{"compound": "SrSnNbN3", "space_group": "P21/c", "method": "DFT-r2SCAN", "total magnetic moment per atom [Bohr magnetons per atom]": 0.00}
{"compound": "CuCd4O5", "space_group": "I4/m", "method": "r2SCAN+U", "mass density [g/cm3]": 7.98, "energy relative to competing phases [meV per atom]": 69}
{"compound": "tetragonal Li3Mn4CuP4", "space_group": "P-42m", "method": "DFT-r2SCAN", "shear modulus [GPa]": 45, "Young's modulus of elasticity [GPa]": 110}
{"compound": "hexagonal Cm6NiSb2", "space_group": "P-62m", "method": "DFT-r2SCAN", "formation energy per atom [eV/atom]": -0.66}